DFT results

Si at the Σ9 (114)[1$\bar{1}$0] symmetric tilt grain boundary in bcc W (substituting for W, 1.17 solute atoms per nm²) was studied in LAK + Landauer transport (remark: the same calculation in r2SCAN missed its lab check on pure metals' clean boundaries; may not be converged), where its ΔRA relative to the clean boundary equals 0.030 fΩ m², its specific resistance (resistance × area) equals 1.58 fΩ m², its mean electron reflectivity equals 54.7 % and its Landauer G/A equals 0.3468 ×10¹⁵ S/m².
Within PBEsol + Landauer transport, manganese at the symmetric [1$\bar{1}$0] tilt boundary Σ3 (112) of fcc iridium (substituting for Ir, 1.38 solute atoms per nm²) (remark: the same calculation in r2SCAN missed its lab check on pure metals' clean boundaries; what a magnetic solute adds depends strongly on the functional; may not be converged) is found to have a ΔRA relative to the clean boundary of 0.047 fΩ m², a specific resistance (resistance × area) of 0.610 fΩ m², a mean electron reflectivity of 55.1 % and a Landauer G/A of 0.9035 ×10¹⁵ S/m².